Q: What does r2SCAN+D3(BJ)-ATM give for Br2Cl4HfK2 [I4/m] (remark: without LO-TO splitting)?
A: The top zone-centre optical mode is 318 cm^-1.